monoclinic ZrO2, Sc–Ta complex (Sc(Zr)–Ta(Zr)), charge +1, spin 1/2, about C1 symmetry, nucleus: Ta with 7 O at 1.94 to 2.22 Å, part of the defect, 4.83 Å from the atom with the most spin by DD-PBE0 on HSE06 geometries (remark: transition-metal guests' couplings missed their lab check; the PAW potential made test molecules' isotropic parts too large; the isotropic part lacks core polarization) → isotropic ¹⁸¹Ta hyperfine coupling a -0.83 MHz
bare Ir(111), band of the antisymmetric Ir-O stretch of O bonded to three Ir (2 modes per cell) at the reacting site after the step OH* → O* + H* (earlier: OH is adsorbed alone), 1.0 nm² cell by rev-vdW-DF2 (remark: not checked against measurements; the product may have lower forms) → infrared intensity (per cell, field normal to the surface) 0.0 km/mol
N2 adsorbed on bare GaAs(110), coverage 0.74 per nm², intact by HSE06-D3//r2SCAN+rVV10 (remark: the same calculation in r2SCAN+rVV10 missed its lab check) → adsorption energy (negative if bound) -0.21 eV
Ga2O3 (amorphous), O atom (neighbours Ga at 1.87 Å (which has 4 O), Ga at 1.93 Å (4 O), Ga at 1.94 Å (5 O)), pristine structure from quench run 6, 1 eV line broadening, absolute energy scale set by the measured peak of ZnO by LAK with a full core hole on r2SCAN geometries (remark: such values missed their lab check; a learned potential made the glass) → onset of the O K-edge absorption (where the cross-section reaches 0.25 Mb) 533.05 eV, centroid of the O K-edge absorption (over 528 to 548 eV) 538.75 eV, peak energy of the O K-edge absorption (1st of 2 peaks) 534.7 eV, peak energy of the O K-edge absorption (2nd of 2 peaks) 538.0 eV
hydroxylated monoclinic HfO2(-111), with 2.3 terminal OH and 2.3 bridging OH per nm², S atom (bonded to 3 F, and to O of the surface) of intact adsorbed SF4, coverage 0.76 per nm² by r2SCAN on r2SCAN+rVV10 geometries (remark: partly dissociated, with a bond stretched by over 18%; at best metastable, as a reacted form is lower) → Bader charge of S (ground state) 2.54 e
Si–H bond cleavage in the silicon cluster model Si(SiH3)3-H by OH⁻ in aqueous solution, associative path, 1 extra explicit water, 1 M etchant by r2SCAN-D4/SMD//B3LYP-D4 (remark: this method missed its lab check; the change with temperature is unreliable; with so few waters the barrier may be far off) → log10 of the Eyring rate per bond in s⁻¹ (80 °C, 1 mol/L of etchant) 4.6
3C-GaP, P-on-Ga antisite defect, total magnetic moment 0 μB for q = 0 and 1 μB for q = -1 by HISS (remark: such barriers missed their lab check, and real ones can be far lower) → classical capture barrier from the configuration-coordinate curves (electron capture at charge 0) 0.00 eV, Marcus capture barrier (electron capture at charge 0) 0.00 eV
surface reaction Mo(C6H6)2* → Mo(cyclo[CCHCHCHCHCH])(C6H6)* + H* on Mo(321) with a preadsorbed CO coverage of 6.6 per nm², 1.67 nm² surface supercell by rev-vdW-DF2 (remark: this method missed its lab check on clean surfaces' barriers; it binds differently on the clean surface) → energy of the transition state less that on the clean surface, both relative to the gas 2.06 eV